{"compound": "aqueous cleavage of the Sb-O bond of Sb(OH)2-OSb(OH)2 (a cluster model of the native oxide of a III-V compound of Sb) by HCl", "system": "3 extra explicit H2O, [preassociated etchant] = 1 M, associative mechanism", "method": "ωB97M-V/SMD//B3LYP-D4", "remark": "this method missed its lab check; in ωB97M-V/SMD it lies below a neighboring minimum, so is no barrier from that side", "relative Gibbs energy of TS1 (Sb-Cl bond forming and H transfer, 25 °C, separated reactants taken as zero) [kJ mol⁻¹]": 7.1}